Calculated properties

[r2SCAN] LiLaAg₂ (No. 166): ΔHf = -0.2 eV atom⁻¹
[HSE06+D3(BJ)] Al₄Te₄BrClI₂ (No. 1): ΔHf = -0.8 eV atom⁻¹
[r²SCAN+SOC] LaZnSi (No. 109): ΔHf = -0.7 eV atom⁻¹
[r2SCAN] Ba₂MgAl₂O₆ (No. 166): ΔHf = -2.9 eV atom⁻¹